First-principles data

Al5Bi3O12 (Ia-3d, #230), Fe_Al defect by the study of a defect (r²SCAN, against HSE06's band edges) -> E_form (mid-gap Fermi level, growth conditions favoring the defect) 0.07 eV, mid-gap defect formation energy minimised over sites and allowed chemical potentials 0.07 eV
AgInMg2Te4 (I-42m, #121), Cd_In defect by the study of a defect (r²SCAN+rVV10, against HSE06's band edges) -> E_form (mid-gap Fermi level, growth conditions favoring the defect) 0.29 eV